Computed values

3C-SiC (F-43m), Bi on C's site, charge +1, no free-carrier scattering
functional: r2SCAN + T-matrix and Boltzmann transport
remark: this method missed its lab check on dopants that give free carriers; the defect's scattering is probably a little low
defect density required to reduce the lattice thermal conductivity by 10% at 300 K: 1.9e+18 per cm³
defect density required to reduce the lattice thermal conductivity by 50% at 300 K: 3.2e+19 per cm³

β-Si3N4, N-site O (O(N)), 2c (on the threefold axis) N site, charge +1, no free-carrier scattering, averaged over directions
functional: PBEsol (partly with r2SCAN force constants) + T-matrix and Boltzmann transport
remark: the same calculation in r2SCAN missed its lab check on dopants that give free carriers; the defect's scattering is probably a little low; this method makes the pure crystal's conductivity far too high; a defect's relative effect may be much too large
defect density required to reduce the lattice thermal conductivity by 10% at 300 K: 1.3e+20 per cm³

sapphire (Al2O3), Al-site Zr (Zr(Al)), charge +1, no free-carrier scattering, averaged over directions
functional: HSE06 (partly with r2SCAN force constants) + T-matrix and Boltzmann transport
remark: the same calculation in r2SCAN missed its lab check on dopants that give free carriers; the defect's scattering is probably a little low
defect density required to reduce the lattice thermal conductivity by 10% at 300 K: 2.4e+19 per cm³
defect density required to reduce the lattice thermal conductivity by 50% at 300 K: 4.5e+20 per cm³

wurtzite AlN (P63mc), Er on Al's site, neutral, averaged over directions
functional: PBEsol (partly with r2SCAN force constants) + T-matrix and Boltzmann transport
remark: the same calculation in r2SCAN missed its lab check
defect density required to reduce the lattice thermal conductivity by 10% at 300 K: 1.4e+18 per cm³
defect density required to reduce the lattice thermal conductivity by 50% at 300 K: 3.9e+19 per cm³

C (Fd-3m), Rh on C's site, charge +1, no free-carrier scattering
functional: HSE06 (partly with r2SCAN force constants) + T-matrix and Boltzmann transport
remark: the same calculation in r2SCAN missed its lab check on dopants that give free carriers; from a small supercell, whose images affect the defect strongly
defect density required to reduce the lattice thermal conductivity by 10% at 300 K: 1.4e+18 per cm³
defect density required to reduce the lattice thermal conductivity by 50% at 300 K: 2.2e+19 per cm³

rock-salt MgO, interstitial Zn atom (Zn(i)), charge +2, no free-carrier scattering
functional: PBEsol (partly with r2SCAN force constants) + T-matrix and Boltzmann transport
remark: the same calculation in r2SCAN missed its lab check on dopants that give free carriers; the defect's scattering is probably a little low
defect density required to reduce the lattice thermal conductivity by 10% at 300 K: 1e+19 per cm³
defect density required to reduce the lattice thermal conductivity by 50% at 300 K: 1.5e+20 per cm³

cubic BAs (F-43m), Y on B's site, neutral, Y relaxed off the site, like an interstitial beside a vacancy
functional: PBEsol (partly with r2SCAN force constants) + T-matrix and Boltzmann transport
remark: the same calculation in r2SCAN missed its lab check; from a small supercell, whose images affect the defect strongly
defect density required to reduce the lattice thermal conductivity by 10% at 300 K: 3.5e+17 per cm³
defect density required to reduce the lattice thermal conductivity by 50% at 300 K: 3.5e+18 per cm³

zinc indium gallium oxide (ZnInGaO4) (R3m), Ga-site Au (Au(Ga)), ordered model, neutral, averaged over directions
functional: r2SCAN + T-matrix and Boltzmann transport
remark: this method missed its lab check; the real, disordered material conducts heat much less well
defect density required to reduce the lattice thermal conductivity by 10% at 300 K: 1.6e+19 per cm³
defect density required to reduce the lattice thermal conductivity by 50% at 300 K: 3.7e+20 per cm³

beta-Ga2O3 (C2/m), vacancy on O's site, fourfold O site, charge +2, no free-carrier scattering, averaged over directions
functional: HSE06 (partly with r2SCAN force constants) + T-matrix and Boltzmann transport
remark: the same calculation in r2SCAN missed its lab check on dopants that give free carriers; the defect's scattering is probably a little low; a lower structure may have been missed; this charge state may not be the stable one
defect density required to reduce the lattice thermal conductivity by 10% at 300 K: 5.1e+19 per cm³
defect density required to reduce the lattice thermal conductivity by 50% at 300 K: 8.2e+20 per cm³

zinc-blende GaAs (F-43m), interstitial Mo, neutral
functional: r2SCAN + T-matrix and Boltzmann transport
remark: this method missed its lab check
defect density required to reduce the lattice thermal conductivity by 10% at 300 K: 6.9e+18 per cm³
defect density required to reduce the lattice thermal conductivity by 50% at 300 K: 1.1e+20 per cm³